First-principles data

| Formula | Method | Remark | Result | lab value |
|---|---|---|---|---|
| InAs0.1875Sb0.8125/InAs0.0625Sb0.9375 heterostructure (substrate: InSb(001)) | HSE06 with spin–orbit coupling | a layer has next to no gap | electron barrier from the first layer into the second 0.111 eV; hole barrier from the first layer into the second -0.0125 eV; theoretical first layer's gap -0.130 eV; theoretical second layer's gap -0.0314 eV | - |
| ZnTe/Zn0.5Cd0.3125Mg0.1875Te on Zn0.5Cd0.3125Mg0.1875Te(001) | HSE06 with spin–orbit coupling | - | electron barrier from the first layer into the second -0.106 eV; hole barrier from the first layer into the second 0.235 eV; theoretical first layer's gap 1.73 eV; theoretical second layer's gap 1.86 eV | - |
| InAs/GaSb heterostructure (substrate: AlSb(001)) | HSE06 with spin–orbit coupling | - | electron barrier from the first layer into the second 0.812 eV; hole barrier from the first layer into the second -0.521 eV; theoretical first layer's gap 0.175 eV; theoretical second layer's gap 0.466 eV | the interface of GaSb with InAs: valence band offset 0.51 eV (GaSb's edge is the higher, broken-gap lineup; from measured gap break plus InAs gap); the interface of InAs with GaSb: conduction band offset 0.88 eV (GaSb's edge is the higher, 300 K) |
| Zn0.875Cd0.0625Mg0.0625Se/Hg0.625Zn0.375S heterostructure (substrate: GaAs(001)) | HSE06 with spin–orbit coupling | - | electron barrier from the first layer into the second -1.18 eV; hole barrier from the first layer into the second 0.115 eV; theoretical first layer's gap 2.28 eV; theoretical second layer's gap 1.21 eV | - |
| In0.4375Ga0.5625As/Al0.1875Ga0.8125As heterostructure (substrate: GaAs(001)) | HSE06 with spin–orbit coupling | - | electron barrier from the first layer into the second 0.480 eV; hole barrier from the first layer into the second 0.269 eV; theoretical first layer's gap 0.784 eV; theoretical second layer's gap 1.53 eV | - |
| Al0.6875Ga0.3125As/Al0.625Ga0.375As0.6875P0.3125 heterostructure (substrate: AlAs0.6875P0.3125(001)) | HSE06 with spin–orbit coupling | - | electron barrier from the first layer into the second -0.0253 eV; hole barrier from the first layer into the second 0.136 eV; theoretical first layer's gap 1.88 eV; theoretical second layer's gap 1.99 eV | - |
| GaP/GaAs0.875P0.125 on GaP(110) | HSE06 with spin–orbit coupling | - | electron barrier from the first layer into the second -0.279 eV; hole barrier from the first layer into the second -0.701 eV; theoretical first layer's gap 2.22 eV; theoretical second layer's gap 1.24 eV | - |
| Al0.625Ga0.375As0.3125P0.6875/GaAs0.5625P0.4375 heterostructure (substrate: GaAs0.9375Sb0.0625(001)) | HSE06 with spin–orbit coupling | - | electron barrier from the first layer into the second 0.228 eV; hole barrier from the first layer into the second -0.430 eV; theoretical first layer's gap 1.79 eV; theoretical second layer's gap 1.59 eV | - |
| Hg0.25Mg0.75Se/AlSb heterostructure (substrate: GaSb(110)) | HSE06 with spin–orbit coupling | this method failed a lab check: barrier for electrons | electron barrier from the first layer into the second 1.15 eV | - |
| In0.125Ga0.875As0.3125P0.6875/Al0.4375Ga0.5625As heterostructure (substrate: AlAs0.9375P0.0625(001)) | HSE06 with spin–orbit coupling | - | electron barrier from the first layer into the second 0.120 eV; hole barrier from the first layer into the second 0.0315 eV; theoretical first layer's gap 1.76 eV; theoretical second layer's gap 1.91 eV | - |
| In0.0625Al0.5Ga0.4375Sb/Al0.25Ga0.75Sb heterostructure (substrate: GaSb(110)) | HSE06 with spin–orbit coupling | - | electron barrier from the first layer into the second -0.140 eV; hole barrier from the first layer into the second -0.0730 eV; theoretical first layer's gap 1.10 eV; theoretical second layer's gap 0.886 eV | - |
| KTa0.75Nb0.25O3/AgNbO3 heterostructure (substrate: AgNbO3(001)) | a dielectric-dependent hybrid with spin–orbit coupling | this method failed a lab check: barrier for electrons | electron barrier from the first layer into the second -0.344 eV | - |